Q: What does r²SCAN give for Zr2NiN (Cmcm)?
A: The energy of formation is -1.11 eV per atom.